Simulation summary

half-Heusler MnPdSb (space group F$\bar{4}$3m) by DFT-PBEsol → net magnetization 1.35 μ_B/atom [observed: saturation moment per atom = 1.32 μB (C1b)]
Sr2RuSnO6 (space group I4/m) by HSEsol → net magnetization 0.20 μ_B/atom